Simulation summary

CsTl(NO3)2 (space group C2/c) | DFT-r2SCAN | average atomic basin volume of cesium from Bader analysis: 36.4 Å3 | average atomic basin volume of thallium from Bader analysis: 31.6 Å3 | average atomic basin volume of nitrogen from Bader analysis: 6.2 Å3 | average atomic basin volume of oxygen from Bader analysis: 16.8 Å3
Zr$_2$VPt (space group P4/mmm) | DFT-r2SCAN | magnetic moment per atom: 0.00 μ_B/atom
BiHfSnO$_6$ (space group P4$_2$nm) | DFT-r2SCAN | density of states at the Fermi level: 0.20 per eV per atom
NaHIBr (space group Cm) | r2SCAN+rVV10 | m$_h$ at 11° to [100]: 1.1 m0 | effective mass of holes in the b direction: 2.1 m0 | m$_h$* (11° from c*): 5.6 m0
Ba$_3$Pt (space group Cmcm) | r2SCAN+rVV10 | density of states at the Fermi level: 0.61 per eV per atom
Y$_2$N (space group P$\bar{3}$m1) | r2SCAN+rVV10 | calculated bandgap: 0.00 eV
Mg$_{12}$RhIn$_3$ (space group P4/mmm) | DFT-r2SCAN | width of the energy range where the principal components of Re ε differ in sign: 0.00 eV | average interband dielectric loss factor ε″ over the 800–2500 nm band: 51
K$_2$TeSe$_4$ (space group C2/m) | r2SCAN+rVV10 | DOS effective mass m$_d$* of the conduction band: 1.3 m0 | 300 K effective density of conduction-band states N$_C$: 3.6e+19 cm⁻³ | energy separation to the next conduction band: 0.63 eV | effective mass (holes): 0.55 m0 | hole density-of-states effective mass: 0.68 m0 | effective density of states in the valence band at 300 K: 1.4e+19 cm⁻³